Calculated properties

Formula	Symmetry	Functional	ΔH$_f$ [eV atom⁻¹]	expt.
CoAl (cobalt aluminide)	No. 198	HSE	-0.24	CoAl (CsCl type, Pm-3m): formation enthalpy = -26.4 kcal/mol, or -0.572 eV/atom
CaSrNBr	No. 166	PET-MAD-S 1.6+D3(BJ) (machine-learned potential)	-1.72	-